Simulation summary

When tetragonal ZrO2 (P42/nmc) whose cation sites are 6.25% La and 3.12% Ti and whose O sites are 1.56% vacant for charge compensation (unstressed, disorder represented by a single Zr29La2TiO63 quasirandom cell) is calculated with LDA (remark: not checked against measurements), the smallest of the three pseudocubic lattice parameters is 5.072 Å, the middle pseudocubic lattice parameter is 5.073 Å and the longest edge of the pseudocubic cell is 5.123 Å.